Calculated properties

When Si on Hf's site next to interstitial H in monoclinic HfO2 in P21/c (charge 0, spin 1/2, about C1 symmetry, nucleus: O with 3 Hf at 2.06 to 2.16 Å, 2.85 Å from the atom with the most spin) is calculated with DD-PBE0 on HSE06 geometries (remark: this charge is never the stable one), the isotropic ¹⁷O hyperfine coupling a is -20.0 MHz, the axial ¹⁷O hyperfine coupling b (A∥ = a + 2b) is -3.18 MHz, the quadrupole coupling eQVzz/h of ¹⁷O is -0.90 MHz and the net spin on the atom (in its Voronoi cell) is 0.025 electrons.
When a nitrogen interstitial defect in α-alumina in R$\bar{3}$c (charge +1, spin 1, about C1 symmetry, nucleus: O with 4 Al at 1.87 to 1.99 Å, 2.47 Å from the atom with the most spin) is calculated with HSE06 (remark: a lower, rearranged state exists; the ground state is unsure), the isotropic ¹⁷O hyperfine coupling a is -8.81 MHz, the axial ¹⁷O hyperfine coupling b (A∥ = a + 2b) is -4.30 MHz, the quadrupole coupling eQVzz/h of ¹⁷O is 2.35 MHz, the field-gradient asymmetry η is 0.40, the net spin on the atom (in its Voronoi cell) is 0.045 electrons and the net s spin on the atom (in its PAW sphere) is 0.002 electrons.
When a vacancy–arsenic defect pair (V$_\text{O}$–As$_\text{Si}$) in alpha-quartz silica in P3$_2$21 (charge 0, spin 1/2, about C1 symmetry, nucleus: O with 1 Si at 1.62 Å and 1 As at 1.77 Å, 3.42 Å from the atom with the most spin) is calculated with r2SCAN on HSE06 geometries (remark: in a test radical the isotropic part was over 25% off the all-electron value), the isotropic ¹⁷O hyperfine coupling a is 11.6 MHz and the axial ¹⁷O hyperfine coupling b (A∥ = a + 2b) is -2.37 MHz.
When Ge on Ti's site in anatase TiO2 in I41/amd (charge +1, spin 1/2, about Cs symmetry, nucleus: O with 1 Ge at 1.88 Å and 2 Ti at 1.93 to 2.04 Å, 2.64 Å from the atom with the most spin, mean of 2 alike) is calculated with DD-PBE0 on HSE06 geometries, the isotropic ¹⁷O hyperfine coupling a is -6.86 MHz, the axial ¹⁷O hyperfine coupling b (A∥ = a + 2b) is -8.25 MHz, the quadrupole coupling eQVzz/h of ¹⁷O is -3.77 MHz and the net spin on the atom (in its Voronoi cell) is 0.047 electrons.
We ran HSE06 on a vacancy–tungsten defect pair (V$_\text{In}$–W$_\text{In}$) in InGaZnO$_4$ (IGZO) in P2/m (Ga and Zn ordered in rows, charge +2, spin 1, on the In site with 6 O at a mean 2.19 Å and the In site with 6 O at a mean 2.19 Å, about C2 symmetry, nucleus: O with 2 Ga at 1.90 Å and 1 Zn at 1.99 Å, 2.85 Å from the atom with the most spin, mean of 2 alike) and found that its isotropic ¹⁷O hyperfine coupling a is -1.89 MHz, its axial ¹⁷O hyperfine coupling b (A∥ = a + 2b) is -2.39 MHz, its quadrupole coupling eQVzz/h of ¹⁷O is 5.13 MHz, its field-gradient asymmetry η is 0.32, its net spin on the atom (in its Voronoi cell) is 0.024 electrons and its net s spin on the atom (in its PAW sphere) is 0.001 electrons.
We ran PBEsol on HSE06 geometries on a vacancy of Ge in alpha-quartz GeO2 in P3121 (charge -1, spin 1/2, about C1 symmetry, nucleus: O with 2 Ge at 1.73 to 1.91 Å, part of the defect, 3.87 Å from the atom with the most spin) (remark: this charge is never the stable one; another electronic state than HSE06's) and found that its isotropic ¹⁷O hyperfine coupling a is 0.04 MHz, its axial ¹⁷O hyperfine coupling b (A∥ = a + 2b) is -0.37 MHz, its quadrupole coupling eQVzz/h of ¹⁷O is -6.10 MHz and its net spin on the atom (in its Voronoi cell) is 0.002 electrons.
When carbon at the oxygen position in MgO (magnesium oxide) (charge +2, spin 1, about C2v symmetry, nucleus: O with 1 C at 1.39 Å and 4 Mg at 1.96 to 2.38 Å, 1.39 Å from the atom with the most spin) is calculated with PBEsol on HSE06 geometries (remark: this charge is never the stable one), the isotropic ¹⁷O hyperfine coupling a is -4.37 MHz, the axial ¹⁷O hyperfine coupling b (A∥ = a + 2b) is 11.2 MHz, the quadrupole coupling eQVzz/h of ¹⁷O is -7.41 MHz and the net spin on the atom (in its Voronoi cell) is 0.267 electrons.
When a vacancy–vacancy defect pair (V$_\text{O}$–V$_\text{Hf}$) in ordered Hf$_{0.5}$Zr$_{0.5}$O$_2$ in Pc (polar orthorhombic phase, Hf and Zr in alternate (001) planes, charge -3, spin 1/2, on the O site with 2 Hf and 1 Zr at a mean 2.11 Å, about C1 symmetry, nucleus: O with 1 Hf at 1.94 Å and 1 Zr at 1.99 Å, 3.07 Å from the atom with the most spin) is calculated with r2SCAN on HSE06 geometries (remark: in a test radical the isotropic part was over 25% off the all-electron value), the isotropic ¹⁷O hyperfine coupling a is -10.8 MHz and the axial ¹⁷O hyperfine coupling b (A∥ = a + 2b) is -1.60 MHz.
We ran PBEsol on HSE06 geometries on an oxygen–aluminum defect pair (O$_\text{i}$–Al$_\text{Ga}$) in monoclinic gallium oxide (charge -1, spin 1/2, on the Ga site with 6 O at a mean 2.00 Å, about C1 symmetry, nucleus: O with 1 Al at 1.81 Å and 2 Ga at 1.88 to 1.93 Å, 2.12 Å from the atom with the most spin) (remark: this charge is never the stable one) and found that its isotropic ¹⁷O hyperfine coupling a is -46.8 MHz, its axial ¹⁷O hyperfine coupling b (A∥ = a + 2b) is -34.5 MHz, its quadrupole coupling eQVzz/h of ¹⁷O is 2.54 MHz and its net spin on the atom (in its Voronoi cell) is 0.202 electrons.